Simulation summary

CdNaCsSe2 (I-4m2) | r2SCAN+rVV10 | formation energy -1.16 eV/atom
PbAs2O6 (P-31m) | r2SCAN meta-GGA | r2SCAN gap without the coupling 3.03 eV
iron(II) fluoride (C2/m) | r2SCAN+U | hole mass (along b) 17 m_e
NpCa2O5 (C2/c) | r2SCAN meta-GGA | electron mass (along c) 1.7 m_e | electron mass (along b) 43 m_e
RhErB4 (Pbam) | r2SCAN meta-GGA | states at the Fermi level per eV per atom of its element (Er 5d) 0.24 | states at the Fermi level per eV per atom of its element (Rh 4d) 0.46 | states at the Fermi level per eV per atom of its element (B 2p) 0.13
Y2RhPd (P4/mmm) | r2SCAN meta-GGA | formation energy -0.88 eV/atom
ScY2Li3Se6 (C2/m) | r2SCAN meta-GGA | electron mass (along b) 0.47 m_e | electron mass (at 6° from the normal to the bc plane) 0.53 m_e | electron mass (at 6° from c) 0.70 m_e
Rh2NiCaC (P4/mmm) | r2SCAN meta-GGA | unscreened plasma energy of free electrons 2.75 eV | least unscreened plasma energy over polarisations 2.27 eV | lowest plasmon 12.51 eV | plasmonic quality −ε1/ε2 at 633 nm 0.26 | sunlight absorbed by an opaque piece 42 % | daylight through a 10 nm film 25 %
C6H6AgNO4 (P21/c) | r2SCAN+rVV10 shifted to the HSE06 gap | onset of direct absorption at 1 per μm 3.41 eV | computed onset above band gap 0.27 eV | onset of direct absorption at 10 per μm 4.08 eV | direct absorption at 589 nm 0.00 per μm | efficiency of an ideal solar cell 0.5 μm thick by direct absorption 1.7 %
Ra3Mg2Sb4 (C2/m) | r2SCAN+rVV10 | interband ε2 (3 eV) 13 | interband ε2 (5 eV) 8.0
Zr2TiAgN (P4/mmm) | r2SCAN meta-GGA | bulk modulus 158 GPa
C12H12CuN2O7S (P-1) | r2SCAN+rVV10 | field gradient Vzz (Cu) -12.2 ×10²¹ V/m² | field gradient's asymmetry (Cu) 0.14 | quadrupole coupling size (Cu) 65.1 MHz | highest NQR line (Cu) 32.6 MHz | field gradient Vzz (S) -1.48 ×10²¹ V/m² | field gradient's asymmetry (S) 0.80
ZnCu2Mg2 (C2/c) | r2SCAN meta-GGA | permittivity at 633 nm (ε1) -23 | permittivity at 633 nm (ε2) 17
La2GeB2O8 (Pbcn) | r2SCAN meta-GGA | mean Bader charge (La) 2.25 e | mean Bader charge (Ge) 2.46 e | mean Bader charge (B) 2.42 e | mean Bader charge (O) -1.47 e
Ca5Ni (Pnma) | r2SCAN meta-GGA | states at the Fermi level 0.80 per eV per atom
In3PtY3Si2 (P-62m) | r2SCAN meta-GGA | states at the Fermi level 0.48 per eV per atom